Simulation summary

clean Ru(0001), C atom (in C8H20N2Si; bonded to 3 H and C; C-C 1.53 Å; one of 3 alike) of reacted SiH2(NHtBu)2 (split into C8H21N2Si (on Ru) and H (on Ru)), coverage 0.63 per nm²; RPBE ΔSCF on r2SCAN+rVV10 geometries (remark: not checked against measurements; other products may be lower; a charge-transfer final state, so the main line may lie higher); core-level C 1s binding-energy shift (relative to C bonded to 3 H and C in gaseous SiH2(NHtBu)2, after adding the adsorbate-free surface's work function) -0.51 eV
bare cubic TaN(100), distorted, C atom (bonded to 3 H and In) of intact adsorbed InMe3, coverage 0.65 per nm²; r2SCAN ΔSCF on r2SCAN+rVV10 geometries (remark: not checked against measurements; the thin slab distorts; the surface is metastable, as it has a lower form; the slab is probably too thin, so it may be 0.4 eV off; at best metastable, as a reacted form is lower); E<sub>B</sub>(C 1s) + Φ(adsorbate-free surface) − E<sub>B</sub>(C 1s, C bonded to 3 H and In in gas-phase InMe3) -1.61 eV; initial-state part of the C 1s shift (relative to C bonded to 3 H and In in gaseous InMe3, after adding the adsorbate-free surface's work function) 0.53 eV; final-state (screening) part of the C 1s shift (relative to C bonded to 3 H and In in gaseous InMe3, after adding the adsorbate-free surface's work function) -2.14 eV